Al1 Au2 In1 Sr1 (I-4m2, no. 119) / r2SCAN / V_zz(Au) -6.91 ×10²¹ V/m² / EFG asymmetry (Au) 0.03
Ga2 Ir1 Mg1 Sr2 (Ibam, no. 72) / r2SCAN / V_zz(Ir) 3.34 ×10²¹ V/m² / EFG asymmetry (Ir) 0.49 / size of the Ir NMR quadrupolar coupling C_Q 66.0 MHz / highest pure quadrupole resonance frequency of iridium 34.3 MHz
Co2 Hf1 Ir1 (P4/mmm, no. 123) / r2SCAN / V_zz(Hf) 3.26 ×10²¹ V/m² / size of the Hf NMR quadrupolar coupling C_Q 265 MHz / highest pure quadrupole resonance frequency of hafnium 56.9 MHz
SrAu4Si (Cmcm) / r2SCAN / V_zz(Si) 0.41 ×10²¹ V/m² / EFG asymmetry (Si) 0.67
La3Ir2Zn4 (C2/m) / r2SCAN / V_zz(Ir) 27.8 ×10²¹ V/m² / EFG asymmetry (Ir) 0.97 / size of the Ir NMR quadrupolar coupling C_Q 548 MHz / highest pure quadrupole resonance frequency of iridium 314 MHz
MgCu2-type TmPt2 / r2SCAN / V_zz(Pt) -25.2 ×10²¹ V/m² / EFG asymmetry (Pt) 0.00
Au1 La2 O1 P2 (C2/m, no. 12) / r2SCAN / V_zz(Au) 55.7 ×10²¹ V/m² / EFG asymmetry (Au) 0.38 / size of the Au NMR quadrupolar coupling C_Q 737 MHz / highest pure quadrupole resonance frequency of gold 377 MHz
Cu1 La3 Pt1 (P-1, no. 2) / r2SCAN / V_zz(Pt) -33.0 ×10²¹ V/m² / EFG asymmetry (Pt) 0.43
Al4 Pt1 Rh1 Sr2 (Amm2, no. 38) / r2SCAN / V_zz(Pt) 24.1 ×10²¹ V/m² / EFG asymmetry (Pt) 0.42
Y3Ag2 (Pbam) / r2SCAN / V_zz(Ag) -12.9 ×10²¹ V/m² / EFG asymmetry (Ag) 0.08
Au2 La5 Pd1 (Pbam, no. 55) / r2SCAN / V_zz(Au) -29.1 ×10²¹ V/m² / EFG asymmetry (Au) 0.55
Ag2 Au1 Bi1 (P4/mmm, no. 123) / r2SCAN / V_zz(Au) -2.75 ×10²¹ V/m² / EFG asymmetry (Au) 0.00 / size of the Au NMR quadrupolar coupling C_Q 36.4 MHz / highest pure quadrupole resonance frequency of gold 18.2 MHz
Cl5 Co1 Fr2 (I4mm, no. 107) / r2SCAN+U+rVV10 / V_zz(Fr) 17.4 ×10²¹ V/m² / EFG asymmetry (Fr) 0.15 / V_zz(Co) -6.78 ×10²¹ V/m² / EFG asymmetry (Co) 0.21 / size of the Co NMR quadrupolar coupling C_Q 68.9 MHz / highest pure quadrupole resonance frequency of cobalt 14.7 MHz
PtGaSi (P4/nmm) / r2SCAN / V_zz(Pt) -2.10 ×10²¹ V/m² / EFG asymmetry (Pt) 0.00
Co2 Ni2 Pt1 (C2/m, no. 12) / r2SCAN / V_zz(Pt) 1.95 ×10²¹ V/m² / EFG asymmetry (Pt) 0.88
RaCuOsO5 (C2/c) / r2SCAN+U / V_zz(Os) -11.5 ×10²¹ V/m² / EFG asymmetry (Os) 0.65 / size of the Os NMR quadrupolar coupling C_Q 239 MHz / highest pure quadrupole resonance frequency of osmium 128 MHz
Mg2PdPt (I4/mmm) / r2SCAN / V_zz(Pt) 12.7 ×10²¹ V/m² / EFG asymmetry (Pt) 0.00
Ba4 Cd1 In1 (P4/mmm, no. 123) / r2SCAN / V_zz(Cd) 0.84 ×10²¹ V/m² / EFG asymmetry (Cd) 0.00
Ca2 Ge3 Hf1 Pt4 (P-4m2, no. 115) / r2SCAN / V_zz(Hf) 4.43 ×10²¹ V/m²
Cl6 Hg2 Li1 Rb1 (R-3, no. 148) / r2SCAN+rVV10 / V_zz(Hg) 3.87 ×10²¹ V/m² / EFG asymmetry (Hg) 0.00 / size of the Hg NMR quadrupolar coupling C_Q 36.2 MHz / highest pure quadrupole resonance frequency of mercury 18.1 MHz
YCuAu (P-6m2) / r2SCAN / V_zz(Au) 32.6 ×10²¹ V/m² / EFG asymmetry (Au) 0.00 / size of the Au NMR quadrupolar coupling C_Q 431 MHz / highest pure quadrupole resonance frequency of gold 216 MHz
Ba8 Pt1 Sr6 (R-3, no. 148) / r2SCAN / V_zz(Sr) -0.79 ×10²¹ V/m² / size of the Sr NMR quadrupolar coupling C_Q 5.86 MHz / highest pure quadrupole resonance frequency of strontium 0.951 MHz / V_zz(Pt) -4.75 ×10²¹ V/m² / EFG asymmetry (Pt) 0.00
Hg1 I6 K2 U1 (R3, no. 146) / r2SCAN+U / V_zz(Hg) 0.71 ×10²¹ V/m² / EFG asymmetry (Hg) 0.00 / size of the Hg NMR quadrupolar coupling C_Q 6.62 MHz / highest pure quadrupole resonance frequency of mercury 3.31 MHz
La3 Ni1 (P2_1/m, no. 11) / r2SCAN / V_zz(Ni) 5.85 ×10²¹ V/m² / EFG asymmetry (Ni) 0.63 / size of the Ni NMR quadrupolar coupling C_Q 22.9 MHz / highest pure quadrupole resonance frequency of nickel 12.2 MHz
Au1 Ba1 S3 Y1 (Cmcm, no. 63) / r2SCAN / V_zz(Au) -14.0 ×10²¹ V/m² / EFG asymmetry (Au) 0.76 / size of the Au NMR quadrupolar coupling C_Q 185 MHz / highest pure quadrupole resonance frequency of gold 101 MHz
Au1 Sn1 U1 (P6_3/mmc, no. 194) / r2SCAN / V_zz(Au) 20.3 ×10²¹ V/m² / EFG asymmetry (Au) 0.06 / size of the Au NMR quadrupolar coupling C_Q 269 MHz / highest pure quadrupole resonance frequency of gold 135 MHz
Au1 S6 Y3 (P-1, no. 2) / r2SCAN / V_zz(Au) 17.9 ×10²¹ V/m² / EFG asymmetry (Au) 0.18 / size of the Au NMR quadrupolar coupling C_Q 236 MHz / highest pure quadrupole resonance frequency of gold 119 MHz
Au1 Nb1 Ni1 (P-6m2, no. 187) / r2SCAN / V_zz(Au) 15.1 ×10²¹ V/m² / EFG asymmetry (Au) 0.00 / size of the Au NMR quadrupolar coupling C_Q 200 MHz / highest pure quadrupole resonance frequency of gold 100 MHz
Al1 Ca3 (Cmcm, no. 63) / r2SCAN / V_zz(Al) 2.28 ×10²¹ V/m² / EFG asymmetry (Al) 0.85 / size of the Al NMR quadrupolar coupling C_Q 8.07 MHz / highest pure quadrupole resonance frequency of aluminum 2.19 MHz
Ir1 Sn2 Sr1 (Cmcm, no. 63) / r2SCAN / V_zz(Ir) -9.77 ×10²¹ V/m² / EFG asymmetry (Ir) 0.16
Li2MgPt2Si2 (R-3m) / r2SCAN / V_zz(Pt) 22.1 ×10²¹ V/m²
Br8 Ca3 Hg1 (R-3m, no. 166) / r2SCAN+rVV10 / V_zz(Hg) 2.56 ×10²¹ V/m² / EFG asymmetry (Hg) 0.00